- Al3GaPAs3 [Pm]: PET-OMat-S (machine-learned potential) formation energy from the elements -0.47 eV atom⁻¹
- TaAgO<sub>3</sub> (11-20) surface [R-3c, #167], thickness t = 5.5 Å: DFT (LDA) electron affinity 3.84 eV
- TaWTi6C8 [P2/m]: DFT-PBEsol volume 10.1 Å³/atom
- WC-type NbN [P-6m2], (11-20) surface, 7.3 Å film: DFT-PBEsol surface formation energy 3.23 J/m2
- BN, tin-on-boron substitution in a sheet, biaxial ε<sub>∥</sub> = +1.6%, doping level 1 in 16: DFT-PBEsol (remark: doubtful) electron affinity 4.75 eV
- MoSTe [Cm]: rVV10 harmonic mean of the directional hole effective masses 1.236 mₑ
- CuCoSi<sub>4</sub> (11-20) surface [R-3m, #166], thickness t = 5.8 Å: DFT-PBE DOS near E<sub>F</sub> (about ±0.2 eV) 0.517 states/eV per atom
- NbNaSeS (11-20) surface [P-6m2, #187], thickness t = 6.8 Å: DFT (LDA) mean distance to the closest neighbouring atom 2.508 Å, film thickness measured between the outermost atomic centers 5.523 Å, separation of the closest pair of atoms 2.345 Å
- AlGaLi<sub>2</sub>O<sub>4</sub> [C2/m, #12], zinc-on-gallium substitution, sublattice concentration 1/4: DFT-PBE (remark: doubtful: it includes the strain energy of another functional's geometry) substitutional energy 2.84 eV
- C54 TiSi2 [Fddd], (010) surface, 10.2 Å film: BLYP (remark: doubtful: it includes the strain energy of another functional's geometry) surface formation energy 1.25 J/m2
- Sn<sub>3</sub>Si<sub>5</sub> [Amm2, #38], indium-on-tin substitution (site 2 of 3), sublattice concentration 1/12: DFT-PBE calculated E<sub>LUMO</sub> − E<sub>HOMO</sub> 0.000 eV
- GaAl3O6 [R3], neutral Al vacancy (site 2 of 3), 40-atom cell, from the pure elements: DFT-PBE (remark: doubtful: it includes the strain energy of another functional's geometry) ΔE<sub>f</sub> 11.95 eV